Simulation summary

compound; space group; case; method; remark; electron band mass [m0]; experiment
LiBaLaTeO6; F-43m; -; DFT (PBE); -; 1.02; -
GaAlP2; R3m; -3% uniaxial strain along [1-100]; GLLB-SC; -; 0.31; -
Mg2TlAlBr8; Cmmm; -; PBE+D4; -; 0.50; -
ordered GaP0.5As0.5; P3m1; -; DFT (r2SCAN); -; 0.17; -
wurtzite silicon carbide; -; -; DFT (LDA); -; 0.35; SiC (alpha, wurtzite, P63mc): electron mass 0.6 m_e (300 K)
orthorhombic calcium fluoride; -; -; PBEsol+D3(BJ); -; 0.54; -
InGa3Al3Sb7; Cm; -; rSCAN; doubtful; 0.18; -
SnBeS2; P-6m2; -; PW91; -; 0.99; -
Cd2SeSO8; Amm2; -; mBJ; -; 0.59; -
CdZnGe2O6; R3; -; DFT (PBEsol); -; 0.21; -
Ga5AlP4As2; P3m1; -; DFT (r2SCAN); -; 0.24; -
Sc3InN4; R-3m; -; DFT (PBE); -; 0.43; -
ordered Sn0.75Si0.25O2; Cmmm; at 5 gigapascals; AM05; -; 0.22; -
Pb3CdSe4; C2/m; +3% biaxial strain in the (100) plane, other dimensions held; DFT (r2SCAN); -; 0.22; -
KFeTe2; C2/c; -; PBE+U; doubtful; 1.27; -
Lu2ZnS4; Fd-3m; -; PBEsol+D3(BJ); -; 0.19; -
Ti2Si3C5; R3m; -; DFT (LDA); doubtful; 0.98; -
Al3P2As; P3m1; -; DFT (PBE); -; 0.32; -
CdPbO2; P4mm; at 1 gigapascals; rev-vdW-DF2; -; 0.65; -
Cs2LiGaH4F2; C2/m; -; DFT (LDA); -; 0.54; -
CaZn2P2; P-3m1; -; DFT (LDA); -; 0.32; -
InAl2N3; Cc; ε_biax = -2.25% in the (001) plane; revPBE; -; 0.25; -
PbMgSSe; Pmm2; -; DFT (PBE); -; 0.46; -
ScAlGa2O6; R3; -; AM05; -; 0.38; -